Task: estimate the r2SCAN+SOC result for Zr4AgGa (space group I422).
Answer: electronic density of states near the Fermi level (within about 0.2 eV) 1.028 states/eV per atom

Q: What does DFT-HSE06 give for InCuAsO4 (space group I-4) (on the lattice of AgCuAsO4) (remark: doubtful: it relaxed to a cell whose proportions differ from the given one's by over 8%)?
A: The electronic density of states near the Fermi level (within about 0.2 eV) is 0.202 states/eV per atom.

Q: What does LDA (VWN) give for SrPtGa3 (space group I4mm)?
A: The electronic density of states near the Fermi level (within about 0.2 eV) is 0.421 states/eV per atom.

Q: What does rev-vdW-DF2 give for TiAl3-type Pd3In (space group I4/mmm)?
A: The electronic density of states near the Fermi level (within about 0.2 eV) is 0.443 states/eV per atom and the Fermi velocity averaged over the Fermi surface is 5.991 10⁵ m/s.

Task: estimate the r2SCAN+SOC result for CaAgCuSi2 (space group I-4m2).
Answer: electronic density of states near the Fermi level (within about 0.2 eV) 0.271 states/eV per atom

Q: What does DFT-PBEsol give for Mg3PtZn3Ge2 (space group P-62m)?
A: The electronic density of states near the Fermi level (within about 0.2 eV) is 0.285 states/eV per atom, the polycrystalline shear modulus in the Voigt-Reuss-Hill approximation is 27.33 GPa, the Hill Young's modulus EH is 73.68 GPa, the second-order elastic constant C11 is 116.6 GPa, the second-order elastic constant C12 is 51.77 GPa and the second-order elastic constant C13 is 67.49 GPa.

Task: estimate the DFT-r2SCAN result for chromium diselenide (CrSe2) (space group R-3m).
Answer: electronic density of states near the Fermi level (within about 0.2 eV) 0.539 states/eV per atom, Fermi velocity averaged over the Fermi surface 3.933 10⁵ m/s, spin polarization near the Fermi level 55.97 % and largest on-site spin moment 2.756 Bohr magnetons

Q: What does vdW-DF3-opt1 give for ordered Hf0.5Zr0.5N (space group P63/mmc)?
A: The electronic density of states near the Fermi level (within about 0.2 eV) is 0.096 states/eV per atom.

Task: estimate the HISS result for Ba2In6BiSb (space group Amm2).
Answer: electronic density of states near the Fermi level (within about 0.2 eV) 0.300 states/eV per atom

Task: estimate the DFT (LDA) result for ordered Ta0.5Nb2.5Ir (space group I4/mmm).
Answer: electronic density of states near the Fermi level (within about 0.2 eV) 0.838 states/eV per atom

Q: What does HISS give for LaCu2B2C (space group I4/mmm)?
A: The electronic density of states near the Fermi level (within about 0.2 eV) is 0.197 states/eV per atom.

Task: estimate the optB86b-vdW result for Hf3NbN3 (space group R3m).
Answer: electronic density of states near the Fermi level (within about 0.2 eV) 0.452 states/eV per atom